When Al with 0.23% Ca, 45 nm grains and Σ5(310) boundaries is calculated with PBE segregation energy in McLean's isotherm, the solute left in the grains is 0.000 at%.